DFT results

PBEsol ΔSCF on r2SCAN+rVV10 geometries predicts that a C atom (in CH3; bonded to 3 H, and to Ru of the surface) of reacted ZnMe2 (split into CH3Zn (on Ru) and CH3 (on Ru)) on O(2×2)/Ru(0001) surface with hcp-site O at 1/4 ML coverage (coverage 0.99 × 10¹⁴ cm⁻²) (remark: not checked against measurements; other products may be lower) has a core-level C 1s binding-energy shift (relative to C bonded to 3 H and Zn in gaseous ZnMe2, after adding the adsorbate-free surface's work function) of -1.92 eV.
PBEsol ΔSCF on r2SCAN+rVV10 geometries gives a C atom (in C2H5; bonded to 2 H and C, and to Zn of the surface) of the adsorbed product of the step ZnEt2 → ZnEt* + Et* on pristine (10-10)-oriented slab of wurtzite-phase ZnO (coverage 0.75 × 10¹⁴ cm⁻²) (remark: not checked against measurements; the product may have lower forms) a core-level C 1s binding-energy shift (relative to C bonded to 2 H, C and Zn in gaseous ZnEt2) of -1.26 eV.
PBEsol ΔSCF on r2SCAN+rVV10 geometries predicts that a C atom (bonded to 3 H and O; one of 4 alike) of intact adsorbed Zr(OMe)4 on hydroxylated α-Al2O3(0001) termination with 15.3 μ-OH/nm² (coverage 0.73 × 10¹⁴ cm⁻²) (remark: not checked against measurements) has a core-level C 1s binding-energy shift (relative to C bonded to 3 H and O in gaseous Zr(OMe)4) of -1.76 eV.
HSE06 ΔSCF on r2SCAN+rVV10 geometries gives a C atom (bonded to 3 H and N; C-N 1.43 Å; one of 7 alike) of intact adsorbed Sn(NMe2)4 on clean (-111) face of ZrO2 in the monoclinic phase (coverage 0.75 × 10¹⁴ cm⁻²) (remark: not checked against measurements) a core-level C 1s binding-energy shift (relative to C bonded to 3 H and N in gaseous Sn(NMe2)4) of -0.87 eV.
r2SCAN ΔSCF on r2SCAN+rVV10 geometries gives a C atom (in C2H5O; bonded to 3 H and C) of reacted EtOH (split into C2H5O (on Si) and H (on C)) on non-passivated (11-20) surface of 4H-SiC (coverage 0.93 × 10¹⁴ cm⁻²) (remark: not checked against measurements; other products may be lower) a core-level C 1s binding-energy shift (relative to C bonded to 3 H and C in gaseous EtOH) of -0.89 eV, an initial-state part of the C 1s shift (relative to C bonded to 3 H and C in gaseous EtOH) of 0.51 eV and a final-state (screening) part of the C 1s shift (relative to C bonded to 3 H and C in gaseous EtOH) of -1.40 eV.
r2SCAN ΔSCF on r2SCAN+rVV10 geometries predicts that a C atom (bonded to 3 H and C; one of 2 alike) of intact adsorbed acetylacetone (enol) on bare MgO(100) (coverage 0.71 per nm²) (remark: not checked against measurements; at best metastable, as a reacted form is lower) has a core-level C 1s binding-energy shift (relative to C bonded to 3 H and C in gaseous Hacac, a mean over 2 such atoms) of -0.58 eV, an initial-state part of the C 1s shift (relative to C bonded to 3 H and C in gaseous Hacac, a mean over 2 such atoms) of 0.38 eV and a final-state (screening) part of the C 1s shift (relative to C bonded to 3 H and C in gaseous Hacac, a mean over 2 such atoms) of -0.96 eV.
r2SCAN ΔSCF on r2SCAN+rVV10 geometries gives a C atom (bonded to 3 H and N; one of 2 alike) of intact adsorbed SiMe3(NMe2) on clean Pd(111) (coverage 0.95 × 10¹⁴ cm⁻²) (remark: not checked against measurements) a core-level C 1s binding-energy shift (relative to C bonded to 3 H and N in gaseous SiMe3(NMe2), after adding the adsorbate-free surface's work function) of -0.73 eV, an initial-state part of the C 1s shift (relative to C bonded to 3 H and N in gaseous SiMe3(NMe2), after adding the adsorbate-free surface's work function) of 1.72 eV and a final-state (screening) part of the C 1s shift (relative to C bonded to 3 H and N in gaseous SiMe3(NMe2), after adding the adsorbate-free surface's work function) of -2.45 eV.
HSE06 ΔSCF on r2SCAN+rVV10 geometries gives a C atom (bonded to 2 H and C, and to Hf of the surface) of intact adsorbed AlEt3 on fluorinated (-111) surface of monoclinic HfO2 with 18.3 F atoms per nm² (coverage 0.76 × 10¹⁴ cm⁻²) (remark: not checked against measurements; the surface is metastable, as it has a lower form; partly dissociated, with a bond stretched by over 18%; a bond of the surface opens) a core-level C 1s binding-energy shift (relative to C bonded to 2 H, C and Al in gaseous AlEt3) of 0.98 eV.